DFT results

* pristine Rh(111), surface Rh atom (bonded to 9 Rh, and to Co of the adsorbate; level with the adsorbate-free surface's top heavy atom) beside intact adsorbed CoCp(CO)2, θ = 1.01 nm⁻²: RPBE ΔSCF on r²SCAN+rVV10 geometries (remark: its lab check passed, but had no case like this; at best metastable, as a reacted form is lower) BE(Rh 3d5/2) relative to the Fermi edge with single-line experimental calibration 306.89 eV, XPS chemical shift of Rh 3d5/2 from the substrate component -0.33 eV